Calculated properties

thermal ALD of NiSi on Ni/Si-terminated NiSi(010) (axes b < a < c) from Ni(EtCp)2, then Si2Cl6, then H2, doses: 10 Pa for 2 s then 100 Pa for 10 s then 100 Pa for 10 s, with 5 s purges / a mean-field microkinetic model on rev-vdW-DF2 (worse than guessing on published processes) (remark: this model missed its lab check; growth from the precursor alone may be false; the model has no sink for the precursor's carbon, so any that stays limits growth; no growth of NiSi, with solid C favoured; that may be false, as this functional puts deposition too far uphill) / net Ni loading per cycle at T = 200 °C 0.082 atoms/nm² / net Si loading per cycle at T = 200 °C 0.041 atoms/nm² / net Ni loading per cycle at T = 300 °C 0.016 atoms/nm² / net Si loading per cycle at T = 300 °C 0.016 atoms/nm²
thermal NiSi2 ALD on Si-terminated NiSi2(111) with the β-diketonate precursor Ni(acac)2 followed in turn by the co-reactants SiHCl3 and H2, doses: 10 Pa for 2 s then 100 Pa for 10 s then 100 Pa for 10 s, with 5 s purges, acac: acetylacetonate / a mean-field microkinetic model on optB88-vdW//rev-vdW-DF2 (worse than guessing on published processes) (remark: this model missed its lab check; the model has no sink for the precursor's carbon, so any that stays limits growth; some by-products' volatility is assumed; saturation is unsure, as dense layers rebuild the surface; no growth of NiSi2, with solid SiO2 favoured; that may be false, as this functional puts deposition too far uphill) / net Ni loading per cycle at T = 100 °C 0.016 atoms/nm² / net Si loading per cycle at T = 100 °C 0.00 atoms/nm² / net Ni loading per cycle at T = 200 °C 0.00 atoms/nm² / net Si loading per cycle at T = 200 °C -0.013 atoms/nm²
AB thermal ALD cycle for Ni on Ni(111) with A = Ni(Me-amd)2 and B = H2O, doses: 10 Pa for 2 s then 100 Pa for 10 s, with 5 s purges, Me-amd: N,N'-dimethylacetamidinate / a mean-field microkinetic model on rev-vdW-DF2 (worse than guessing on published processes) (remark: this model missed its lab check; may miss an oxide, with no Hubbard U; the model has no sink for the precursor's carbon, so any that stays limits growth; self-limited growth) / net Ni loading per cycle at T = 400 °C 4.0 atoms/nm²